Calculated properties

Calculations on TiTaNb₂Co₈ (space group R3m) (biaxially strained by +1.5% in the (0001) plane) with DFT-r2SCAN yield a strain component in the direction normal to (0001) of -1.001 %.
With DFT-PBE, we obtain for hexagonal WC (space group P-6m2) (-1% biaxial strain in the (0001) plane) a strain component in the direction normal to (0001) of 0.367 %.